zinc-blende SiC (3C, F-43m) containing 7.6×10²⁰ Mg atoms/cm³ in place of 1.56% of the C atoms, ordered neutral dopants, r2SCAN lattice parameters of the pristine host, site symmetry 3m, spin-orbit coupling neglected / TASK on r²SCAN geometries (remark: not checked against measurements; another form is close in energy, and other methods may prefer it) / doping-induced shift of the lowest level of the split conduction band edge: -0.421 eV / spectral weight of the lowest level of the split conduction band edge: 9 % / shift of the second-lowest split CBM level upon doping: 0.007 eV / spectral weight of the second-lowest sublevel of the split CBM: 89 %
2H-WSe2 (P63/mmc) with Si on 2.08% of the Se sites (6.7×10²⁰ cm⁻³), bulk layered crystal, periodic array of neutral dopants, at the undoped r2SCAN+rVV10 lattice, no spin-orbit coupling / TASK on r²SCAN+rVV10 geometries (remark: not checked against measurements) / doping-induced shift of the lowest level of the split conduction band edge: -0.080 eV / spectral weight of the lowest level of the split conduction band edge: 27 % / shift of the second-lowest split CBM level upon doping: 0.032 eV / spectral weight of the second-lowest sublevel of the split CBM: 59 %
bulk Ge (Fd-3m) containing Cd_Ge defects at a site fraction of 0.781% (3.4×10²⁰ cm⁻³), neutral dopants arranged periodically, fixed undoped r2SCAN cell, without spin-orbit interaction, E_c evaluated at L / TASK on r²SCAN geometries (remark: not checked against measurements) / doping-induced shift of the lowest level of the split conduction band edge: 0.025 eV / spectral weight of the lowest level of the split conduction band edge: 74 % / shift of the second-lowest split CBM level upon doping: 0.102 eV / spectral weight of the second-lowest sublevel of the split CBM: 19 %
Se-substituted AlN (P63mc, N-site dopant fraction 2.78%, dopant concentration 1.3×10²¹ cm⁻³), periodic neutral doping, host r2SCAN lattice, single mirror plane at the site, without spin-orbit coupling / LAK on r²SCAN geometries (remark: not checked against measurements) / doping-induced shift of the lowest sublevel of the split conduction band edge (majority spin): -1.583 eV / spectral weight carried by the lowest component of the split majority-spin conduction band edge: 14 % / majority-spin energy shift due to doping of the second-lowest-lying level of the split conduction band bottom: 0.050 eV / percentage spectral weight of the second-lowest split CBM level, majority-spin channel: 74 %
2H-WS2 (P63/mmc) with F on 2.08% of the S sites (7.7×10²⁰ cm⁻³), bulk layered crystal, periodic array of neutral dopants, at the undoped r2SCAN+rVV10 lattice, site symmetry m, no spin-orbit coupling / r²SCAN on r²SCAN+rVV10 geometries (remark: not checked against measurements; another form is close in energy, and other methods may prefer it) / doping-induced shift of the lowest sublevel of the split conduction band edge (majority spin): -0.066 eV / spectral weight carried by the lowest component of the split majority-spin conduction band edge: 28 % / majority-spin energy shift due to doping of the second-lowest-lying level of the split conduction band bottom: 0.008 eV / percentage spectral weight of the second-lowest split CBM level, majority-spin channel: 53 % / majority-spin shift of the third-lowest conduction-band-edge sublevel upon doping: 0.175 eV / third-lowest split CB-edge level spectral weight, majority spin: 13 %
crystalline InGaZnO4 (R3m) at a substitutional Re doping level of 1.4×10²¹/cm³ (Zn-site fraction 11.1%), crystal with distinct Ga and Zn layers, neutral supercell doping, frozen undoped r2SCAN lattice, site point group 1, scalar-relativistic (no SOC) / r2SCAN (remark: not checked against measurements; another form is close in energy, and other methods may prefer it; the conduction band edge is ill-defined) / doping-induced shift of the lowest sublevel of the split conduction band edge (majority spin): -0.286 eV / spectral weight carried by the lowest component of the split majority-spin conduction band edge: 69 % / majority-spin energy shift due to doping of the second-lowest-lying level of the split conduction band bottom: 0.456 eV / percentage spectral weight of the second-lowest split CBM level, majority-spin channel: 29 %
bulk GaP (F-43m) in which O substitutes for 6.25% of the P (N_O = 1.5×10²¹ cm⁻³), without spin-orbit coupling, periodic arrangement of neutral dopant atoms, undoped bulk r2SCAN cell dimensions / r2SCAN (remark: not checked against measurements) / doping-induced shift of the lowest level of the split conduction band edge: -0.814 eV / spectral weight of the lowest level of the split conduction band edge: 9 % / shift of the second-lowest split CBM level upon doping: 0.102 eV / spectral weight of the second-lowest sublevel of the split CBM: 85 %
β-Ga2O3 (C2/m) with Ta on 8.33% of the Ga sites (3.2×10²¹ cm⁻³), periodic array of neutral dopants, site beside 6 O, at the undoped r2SCAN lattice, site symmetry m, no spin-orbit coupling / TASK on r²SCAN geometries (remark: not checked against measurements; dopant states pin the Fermi level, so the carrier count is an estimate) / doping-induced shift of the lowest sublevel of the split conduction band edge (majority spin): -0.127 eV / spectral weight carried by the lowest component of the split majority-spin conduction band edge: 60 % / majority-spin energy shift due to doping of the second-lowest-lying level of the split conduction band bottom: 0.292 eV / percentage spectral weight of the second-lowest split CBM level, majority-spin channel: 36 %
SiC (polytype 3C, space group F-43m, dopant S, Si-site dopant occupancy 3.12%, concentration 1.5×10²¹ cm⁻³), ordered neutral dopants, r2SCAN lattice parameters of the pristine host, site symmetry 3m, spin-orbit coupling neglected / HSE06 on r²SCAN geometries (remark: not checked against measurements) / doping-induced shift of the lowest level of the split conduction band edge: -1.175 eV / spectral weight of the lowest level of the split conduction band edge: 11 % / shift of the second-lowest split CBM level upon doping: 0.045 eV / spectral weight of the second-lowest sublevel of the split CBM: 66 % / energy shift due to doping of the third-lowest-lying level of the split conduction band bottom: 0.514 eV / w_3 of the split conduction band minimum: 13 %
bulk AlAs (F-43m) in which O substitutes for 6.25% of the As (N_O = 1.4×10²¹ cm⁻³), ordered neutral dopants, r2SCAN lattice parameters of the pristine host, site symmetry 3m, spin-orbit coupling neglected / LAK on r²SCAN geometries (remark: not checked against measurements) / doping-induced shift of the lowest sublevel of the split conduction band edge (majority spin): -0.029 eV / spectral weight carried by the lowest component of the split majority-spin conduction band edge: 64 % / majority-spin energy shift due to doping of the second-lowest-lying level of the split conduction band bottom: 0.240 eV / percentage spectral weight of the second-lowest split CBM level, majority-spin channel: 9 % / majority-spin shift of the third-lowest conduction-band-edge sublevel upon doping: 0.395 eV / third-lowest split CB-edge level spectral weight, majority spin: 17 %
Sn-substituted AlN (P63mc, Al-site dopant fraction 6.25%, dopant concentration 3.0×10²¹ cm⁻³), without spin-orbit coupling, periodic arrangement of neutral dopant atoms, undoped bulk r2SCAN cell dimensions / LAK on r²SCAN geometries (remark: not checked against measurements; the conduction band edge is ill-defined) / doping-induced shift of the lowest sublevel of the split conduction band edge (majority spin): -2.109 eV / spectral weight carried by the lowest component of the split majority-spin conduction band edge: 40 % / majority-spin energy shift due to doping of the second-lowest-lying level of the split conduction band bottom: 0.296 eV / percentage spectral weight of the second-lowest split CBM level, majority-spin channel: 47 %
diamond:Bi (Fd-3m host, 1.56% Bi occupancy of the C sites, 2.8×10²¹ dopants per cm³), without spin-orbit coupling, periodic arrangement of neutral dopant atoms, undoped bulk r2SCAN cell dimensions / HSE06 on r²SCAN geometries (remark: not checked against measurements) / doping-induced shift of the lowest level of the split conduction band edge: -0.367 eV / spectral weight of the lowest level of the split conduction band edge: 38 % / shift of the second-lowest split CBM level upon doping: -0.231 eV / spectral weight of the second-lowest sublevel of the split CBM: 46 % / energy shift due to doping of the third-lowest-lying level of the split conduction band bottom: 0.298 eV / w_3 of the split conduction band minimum: 7 %
Ge (Fd-3m) with Mg on 0.781% of the Ge sites (3.4×10²⁰ cm⁻³), periodic array of neutral dopants, at the undoped r2SCAN lattice, no spin-orbit coupling, conduction band edge taken at L / TASK on r²SCAN geometries (remark: not checked against measurements) / doping-induced shift of the lowest level of the split conduction band edge: 0.027 eV / spectral weight of the lowest level of the split conduction band edge: 73 % / shift of the second-lowest split CBM level upon doping: 0.116 eV / spectral weight of the second-lowest sublevel of the split CBM: 18 %
SiC (polytype 3C, space group F-43m, dopant Ti, Si-site dopant occupancy 6.25%, concentration 3.0×10²¹ cm⁻³), without spin-orbit coupling, periodic arrangement of neutral dopant atoms, undoped bulk r2SCAN cell dimensions / r2SCAN (remark: not checked against measurements) / doping-induced shift of the lowest level of the split conduction band edge: -2.688 eV / spectral weight of the lowest level of the split conduction band edge: 8 % / shift of the second-lowest split CBM level upon doping: 0.025 eV / spectral weight of the second-lowest sublevel of the split CBM: 84 %
2H-WS2 (P63/mmc) with Cl on 6.25% of the S sites (2.3×10²¹ cm⁻³), bulk layered crystal, periodic array of neutral dopants, at the undoped r2SCAN+rVV10 lattice, site symmetry 3m, no spin-orbit coupling / HSE06 on r²SCAN+rVV10 geometries (remark: not checked against measurements; another form is close in energy, and other methods may prefer it) / doping-induced shift of the lowest level of the split conduction band edge: -0.608 eV / spectral weight of the lowest level of the split conduction band edge: 20 % / shift of the second-lowest split CBM level upon doping: -0.322 eV / spectral weight of the second-lowest sublevel of the split CBM: 29 % / energy shift due to doping of the third-lowest-lying level of the split conduction band bottom: -0.131 eV / w_3 of the split conduction band minimum: 29 %
hexagonal SiC (4H, P6₃mc) with 1.3×10²¹ V atoms/cm³ occupying 2.78% of the C positions, neutral periodic dopants at a hexagonal site (4 Si neighbours), undoped r2SCAN lattice, m site symmetry, no spin-orbit / LAK on r²SCAN geometries (remark: not checked against measurements; another form is close in energy, and other methods may prefer it) / doping-induced shift of the lowest sublevel of the split conduction band edge (majority spin): -0.213 eV / spectral weight carried by the lowest component of the split majority-spin conduction band edge: 60 % / majority-spin energy shift due to doping of the second-lowest-lying level of the split conduction band bottom: 0.217 eV / percentage spectral weight of the second-lowest split CBM level, majority-spin channel: 20 %
bulk SiGe (F-43m) in which 1.56% of the silicon sites are occupied by vanadium (impurity density 3.7×10²⁰ cm⁻³), neutral dopants arranged periodically in an ordered alloy, fixed undoped r2SCAN cell, without spin-orbit interaction / TASK on r²SCAN geometries (remark: not checked against measurements) / doping-induced shift of the lowest sublevel of the split conduction band edge (majority spin): -0.010 eV / spectral weight carried by the lowest component of the split majority-spin conduction band edge: 69 % / majority-spin energy shift due to doping of the second-lowest-lying level of the split conduction band bottom: 0.129 eV / percentage spectral weight of the second-lowest split CBM level, majority-spin channel: 13 % / majority-spin shift of the third-lowest conduction-band-edge sublevel upon doping: 0.239 eV / third-lowest split CB-edge level spectral weight, majority spin: 13 %
crystalline InGaZnO4 (R3m) at a substitutional Pb doping level of 1.4×10²¹/cm³ (Ga-site fraction 11.1%), non-SOC calculation, crystal with distinct Ga and Zn layers, ordered array of charge-neutral dopants, undoped lattice constants from r2SCAN / r2SCAN (remark: not checked against measurements; its carriers are neither clearly free nor bound; the conduction band edge is ill-defined) / doping-induced shift of the lowest sublevel of the split conduction band edge (majority spin): -0.808 eV / spectral weight carried by the lowest component of the split majority-spin conduction band edge: 64 % / majority-spin energy shift due to doping of the second-lowest-lying level of the split conduction band bottom: 0.890 eV / percentage spectral weight of the second-lowest split CBM level, majority-spin channel: 34 %
bulk GaSb (F-43m) in which O substitutes for 6.25% of the Sb (N_O = 1.1×10²¹ cm⁻³), neutral dopant superlattice, lattice fixed at the undoped r2SCAN+rVV10 value, 3m site, without SOC / HSE06 on r²SCAN geometries (remark: not checked against measurements; another form is close in energy, and other methods may prefer it; its carriers are neither clearly free nor bound; the conduction band edge is ill-defined) / doping-induced shift of the lowest level of the split conduction band edge: -1.151 eV / spectral weight of the lowest level of the split conduction band edge: 50 % / shift of the second-lowest split CBM level upon doping: 0.672 eV / spectral weight of the second-lowest sublevel of the split CBM: 25 % / energy shift due to doping of the third-lowest-lying level of the split conduction band bottom: 1.157 eV / w_3 of the split conduction band minimum: 15 %
hexagonal SiC (4H, P6₃mc) with 3.0×10²¹ Pb atoms/cm³ occupying 6.25% of the C positions, neutral dopant in a periodic supercell, hexagonal site with 4 Si neighbors, undoped r2SCAN lattice parameters, 3m site symmetry, without SOC / HSE06 on r²SCAN geometries (remark: not checked against measurements; the structure may be peculiar to so small a cell; another form is close in energy, and other methods may prefer it; the doped cell is a semimetal; the conduction band edge is ill-defined) / doping-induced shift of the lowest level of the split conduction band edge: -3.404 eV / spectral weight of the lowest level of the split conduction band edge: 8 % / shift of the second-lowest split CBM level upon doping: -0.233 eV / spectral weight of the second-lowest sublevel of the split CBM: 15 % / energy shift due to doping of the third-lowest-lying level of the split conduction band bottom: 0.080 eV / w_3 of the split conduction band minimum: 37 %
InGaZnO4 (R3m) with Tl on 25% of the Zn sites (3.1×10²¹ cm⁻³), crystal with Ga and Zn in separate layers, periodic array of neutral dopants, at the undoped r2SCAN lattice, no spin-orbit coupling / TASK on r²SCAN geometries (remark: not checked against measurements; its carriers are neither clearly free nor bound; the conduction band edge is ill-defined) / doping-induced shift of the lowest sublevel of the split conduction band edge (majority spin): -1.003 eV / spectral weight carried by the lowest component of the split majority-spin conduction band edge: 72 % / majority-spin energy shift due to doping of the second-lowest-lying level of the split conduction band bottom: 1.434 eV / percentage spectral weight of the second-lowest split CBM level, majority-spin channel: 26 %
3C-SiC (F-43m) with Mg on 6.25% of the C sites (3.0×10²¹ cm⁻³), periodic array of neutral dopants, at the undoped r2SCAN lattice, site symmetry 3m, no spin-orbit coupling / r2SCAN (remark: not checked against measurements; another form is close in energy, and other methods may prefer it) / doping-induced shift of the lowest level of the split conduction band edge: -0.320 eV / spectral weight of the lowest level of the split conduction band edge: 44 % / shift of the second-lowest split CBM level upon doping: 0.097 eV / spectral weight of the second-lowest sublevel of the split CBM: 20 % / energy shift due to doping of the third-lowest-lying level of the split conduction band bottom: 0.166 eV / w_3 of the split conduction band minimum: 30 %
MoSe2 (2H polytype, P63/mmc) containing 6.7×10²⁰ Tc atoms per cm³ on 4.17% of its Mo lattice sites, bulk, neutral dopants in a periodic supercell, pristine r2SCAN+rVV10 lattice constants, C2v site symmetry, SOC neglected / r²SCAN on r²SCAN+rVV10 geometries (remark: not checked against measurements; another form is close in energy, and other methods may prefer it) / energy shift of the lowest minority-spin split CBM level relative to the undoped host: -0.071 eV / spectral weight of the lowest level of the split conduction band edge (minority spin): 56 % / shift of the second-lowest minority-spin CBM-derived level upon doping: 0.027 eV / spectral weight of the next-to-lowest minority-spin level formed by the splitting of the bottom of the conduction band: 30 % / minority-spin doping-induced shift of the third-lowest split conduction band edge level: 0.147 eV / spectral weight of the third-lowest level into which the conduction band edge splits, minority spin: 8 %
bulk InSb (F-43m) in which 1.56% of the antimony sites are occupied by carbon (impurity density 2.3×10²⁰ cm⁻³), periodically repeated neutral impurity, at the pure host's r2SCAN+rVV10 lattice constants, SOC not included / TASK on r²SCAN geometries (remark: not checked against measurements) / doping-induced shift of the lowest level of the split conduction band edge: -0.138 eV / spectral weight of the lowest level of the split conduction band edge: 88 % / shift of the second-lowest split CBM level upon doping: 0.597 eV / spectral weight of the second-lowest sublevel of the split CBM: 9 %